Computed values

Crystal; Space group; Case; expt.; Method; Remark; Result
(112̄0)-oriented GaAl₃As₃Bi surface; R3m; t_film = 6.2 Å; -; DFT-PBEsol; -; electron affinity 4.8 eV
SbPO₄; P2₁/m; Si dopant on a P site, 1/4 substitution; -; vdW-DF2; doubtful: it includes the strain energy of another functional's geometry; substitution energy 0.2 eV
K3Ta2NbO9; P4/mmm; F substituting for O (site 2 of 4), 1 in 36; -; revPBE; -; substitution energy -0.9 eV
(100)-oriented Zn₂SeTe surface; Pmn2₁; t_film = 6.2 Å; bulk ZnSe0.5Te0.5 (alloy, F-43m): band gap = 2.3 eV; HSE06@PBE; -; calculated smallest direct gap 3.115 eV
(100)-oriented Al₄CuPt surface; I422; t_film = 9.2 Å; -; DFT-PBE; -; work function 4.2 eV
(111)-oriented fcc Ag surface; -; t_film = 16.4 Å; -; r2SCAN+SOC; -; density of states within about 0.2 eV of the Fermi level 0.271 states/eV per atom
GaSc₅N₆; P3̄m1; neutral Sc vacancy (site 3 of 3), 48-atom cell, chemical potentials of the pure elements; -; DFT-r2SCAN; -; defect formation energy 10.4 eV
Al₁₀MoW; P312; neutral Al vacancy (site 3 of 5), 36-atom simulation cell; -; DFT (LDA); doubtful: the average over energy may be far from the value at the Fermi level itself, and can even change the other way; density of states within about 0.4 eV of the Fermi level 0.278 states/eV per atom